DFT results

1. Mg_Ga at the 180° domain wall parallel to (213̄0) in hexagonal wurtzite GaN, IDB* wall with one kink per 2.5 unit cells, moving by kink propagation, q = -1, wall area per defect 87 Å²: LDA on r2SCAN+rVV10 geometries (remark: not checked against measurements; uncorrected for its images' field, which can attract the wall) activation energy for the domain wall to step through the defect (easier direction) 1.053 eV, Ea for the wall step through the defect, harder direction 1.056 eV, overall activation energy for the domain wall to cross the defect, easier direction 1.239 eV, overall barrier to wall passage through the defect, higher-barrier direction 1.304 eV
2. As_N at the 180° domain wall parallel to (101̄0) in hexagonal wurtzite AlN, IDB* zigzag wall, q = 0, 93 Å² of wall per defect, wall kept planar as it moves: r2SCAN on r2SCAN+rVV10 geometries (remark: not checked against measurements) activation energy for the domain wall to step through the defect (easier direction) 3.311 eV, Ea for the wall step through the defect, harder direction 3.335 eV, overall activation energy for the domain wall to cross the defect, easier direction 3.451 eV, overall barrier to wall passage through the defect, higher-barrier direction 3.489 eV, total barrier to moving the same area of domain wall with no defect present 3.110 eV